At the scalar-relativistic CCSD(T) level, an isolated neutral Ca–Os atom pair (lowest electronic state found, relative to the separate atoms) (remark: not checked against measurements; lacks spin-orbit coupling, which matters here) shows a potential energy of interaction with the atoms 1.6 Å apart of 7.078 eV, a potential energy of interaction with the atoms 1.8 Å apart of 2.289 eV and a potential energy of interaction with the atoms 2.2 Å apart of -0.371 eV.

At the scalar-relativistic CCSD(T) level, an isolated pair of neutral Ru and Ir atoms (lowest electronic state found, relative to the separate atoms) (remark: not checked against measurements; lacks spin-orbit coupling, which matters here) shows a potential energy of interaction with the atoms 1.8 Å apart of 0.029 eV.

According to scalar-relativistic r2SCAN, an isolated neutral V–Br atom pair (lowest electronic state found, relative to the separate atoms) (remark: not checked against measurements; r2SCAN's free V atom has a configuration that isn't the lowest in CCSD(T)) has a potential energy of interaction with the atoms 0.9 Å apart of 184.9 eV, a potential energy of interaction with the atoms 1 Å apart of 117.0 eV, a potential energy of interaction with the atoms 1.1 Å apart of 74.92 eV, a potential energy of interaction with the atoms 1.2 Å apart of 48.80 eV, a potential energy of interaction with the atoms 1.3 Å apart of 31.08 eV and a potential energy of interaction with the atoms 1.4 Å apart of 19.37 eV.

According to scalar-relativistic CCSD(T), an isolated neutral Zr–Nb atom pair (lowest electronic state found, relative to the separate atoms) (remark: not checked against measurements) has a potential energy of interaction with the atoms 1.1 Å apart of 118.2 eV, a potential energy of interaction with the atoms 1.2 Å apart of 72.62 eV, a potential energy of interaction with the atoms 1.3 Å apart of 43.52 eV, a potential energy of interaction with the atoms 1.4 Å apart of 25.00 eV, a potential energy of interaction with the atoms 1.5 Å apart of 13.20 eV and a potential energy of interaction with the atoms 1.6 Å apart of 5.820 eV.

At the scalar-relativistic CCSD(T) level, an isolated neutral C–Co atom pair (lowest electronic state found, relative to the separate atoms) (remark: not checked against measurements) shows a potential energy of interaction with the atoms 1.4 Å apart of -2.906 eV.

According to scalar-relativistic r2SCAN, an isolated neutral He–Cl atom pair (lowest electronic state found, relative to the separate atoms) (remark: not checked against measurements) has a potential energy of interaction with the atoms 0.05 Å apart of 7008.6 eV, a potential energy of interaction with the atoms 0.07 Å apart of 4487.8 eV, a potential energy of interaction with the atoms 0.1 Å apart of 2682.8 eV, a potential energy of interaction with the atoms 0.125 Å apart of 1892.9 eV, a potential energy of interaction with the atoms 0.15 Å apart of 1403.0 eV and a potential energy of interaction with the atoms 0.2 Å apart of 858.5 eV.

According to scalar-relativistic PBE0, an isolated pair of neutral Y and Os atoms (lowest electronic state found, relative to the separate atoms) (remark: not checked against measurements) has a potential energy of interaction with the atoms 0.35 Å apart of 9996.5 eV, a potential energy of interaction with the atoms 0.4 Å apart of 6872.0 eV, a potential energy of interaction with the atoms 0.45 Å apart of 4827.6 eV, a potential energy of interaction with the atoms 0.5 Å apart of 3412.5 eV, a potential energy of interaction with the atoms 0.6 Å apart of 1806.3 eV and a potential energy of interaction with the atoms 0.7 Å apart of 1035.1 eV.

According to scalar-relativistic MP2, an isolated pair of neutral Cl and Sr atoms (lowest electronic state found, relative to the separate atoms) (remark: not checked against measurements) has a potential energy of interaction with the atoms 1.3 Å apart of 40.92 eV, a potential energy of interaction with the atoms 1.4 Å apart of 28.23 eV, a potential energy of interaction with the atoms 1.5 Å apart of 18.82 eV, a potential energy of interaction with the atoms 1.6 Å apart of 11.94 eV, a potential energy of interaction with the atoms 1.8 Å apart of 3.327 eV and a potential energy of interaction with the atoms 2 Å apart of -1.129 eV.

According to scalar-relativistic ωB97M-V, an isolated neutral Cr–Tl atom pair (lowest electronic state found, relative to the separate atoms) (remark: not checked against measurements; lacks spin-orbit coupling, which matters here) has a potential energy of interaction with the atoms 1.6 Å apart of 16.98 eV, a potential energy of interaction with the atoms 1.8 Å apart of 7.407 eV, a potential energy of interaction with the atoms 2 Å apart of 2.883 eV, a potential energy of interaction with the atoms 2.2 Å apart of 0.571 eV, a potential energy of interaction with the atoms 2.4 Å apart of -0.509 eV and a potential energy of interaction with the atoms 2.6 Å apart of -0.966 eV.

According to scalar-relativistic Hartree-Fock, an isolated pair of neutral Fe and Zr atoms (lowest electronic state found, relative to the separate atoms) (remark: not checked against measurements) has a potential energy of interaction with the atoms 1.2 Å apart of 39.00 eV, a potential energy of interaction with the atoms 1.3 Å apart of 25.30 eV, a potential energy of interaction with the atoms 1.4 Å apart of 17.12 eV, a potential energy of interaction with the atoms 1.5 Å apart of 12.07 eV, a potential energy of interaction with the atoms 1.6 Å apart of 8.863 eV and a potential energy of interaction with the atoms 1.8 Å apart of 5.093 eV.

At the scalar-relativistic r2SCAN level, an isolated neutral Fe–Tc atom pair (lowest electronic state found, relative to the separate atoms) (remark: not checked against measurements; r2SCAN's free Tc atom has a configuration that isn't the lowest in CCSD(T)) shows a potential energy of interaction with the atoms 1.5 Å apart of 3.802 eV, a potential energy of interaction with the atoms 1.6 Å apart of 1.223 eV, a potential energy of interaction with the atoms 1.8 Å apart of -0.738 eV and a potential energy of interaction with the atoms 2 Å apart of -1.665 eV.

At the scalar-relativistic ωB97M-V level, an isolated neutral C–Lu atom pair (lowest electronic state found, relative to the separate atoms) (remark: not checked against measurements) shows a potential energy of interaction with the atoms 0.2 Å apart of 6871.5 eV, a potential energy of interaction with the atoms 0.25 Å apart of 4165.4 eV, a potential energy of interaction with the atoms 0.3 Å apart of 2707.9 eV, a potential energy of interaction with the atoms 0.35 Å apart of 1828.5 eV, a potential energy of interaction with the atoms 0.4 Å apart of 1263.7 eV and a potential energy of interaction with the atoms 0.45 Å apart of 894.3 eV.

According to scalar-relativistic LDA, an isolated neutral Mg–Ni atom pair (lowest electronic state found, relative to the separate atoms) (remark: not checked against measurements) has a potential energy of interaction with the atoms 1 Å apart of 48.83 eV, a potential energy of interaction with the atoms 1.1 Å apart of 29.16 eV, a potential energy of interaction with the atoms 1.2 Å apart of 17.55 eV, a potential energy of interaction with the atoms 1.3 Å apart of 10.55 eV, a potential energy of interaction with the atoms 1.4 Å apart of 6.182 eV and a potential energy of interaction with the atoms 1.5 Å apart of 3.377 eV.

According to scalar-relativistic Hartree-Fock, an isolated neutral Cu–Cs atom pair (lowest electronic state found, relative to the separate atoms) (remark: not checked against measurements) has a potential energy of interaction with the atoms 2.4 Å apart of 1.423 eV.

According to scalar-relativistic LDA, an isolated pair of neutral La and Hg atoms (lowest electronic state found, relative to the separate atoms) (remark: not checked against measurements) has a potential energy of interaction with the atoms 1.5 Å apart of 41.97 eV, a potential energy of interaction with the atoms 1.6 Å apart of 28.43 eV, a potential energy of interaction with the atoms 1.8 Å apart of 12.97 eV, a potential energy of interaction with the atoms 2 Å apart of 5.628 eV, a potential energy of interaction with the atoms 2.2 Å apart of 2.061 eV and a potential energy of interaction with the atoms 2.4 Å apart of 0.360 eV.

According to scalar-relativistic r2SCAN, an isolated neutral Ne–Sb atom pair (lowest electronic state found, relative to the separate atoms) (remark: not checked against measurements) has a potential energy of interaction with the atoms 1.8 Å apart of 3.980 eV, a potential energy of interaction with the atoms 2 Å apart of 2.449 eV, a potential energy of interaction with the atoms 2.2 Å apart of 1.362 eV, a potential energy of interaction with the atoms 2.4 Å apart of 0.745 eV, a potential energy of interaction with the atoms 2.6 Å apart of 0.398 eV and a potential energy of interaction with the atoms 2.8 Å apart of 0.207 eV.